First-principles data

In-Zn-O in the amorphous phase (In:Zn at. ratio 1:5), O atom (bonded to 1 In and 2 Zn; 3.75 Å from the defect) at an O vacancy (charge +2; the missing O was bonded to 4 Zn; nearest metals Zn at 2.0 Å, Zn at 2.1 Å, Zn at 2.3 Å, Zn at 2.5 Å and Zn at 3.3 Å) / HSE06 on r2SCAN geometries (remark: such values missed their lab check; a learned potential made the glass; includes a lasting rearrangement of the glass) / quadrupole coupling C_Q of ¹⁷O 4.43 MHz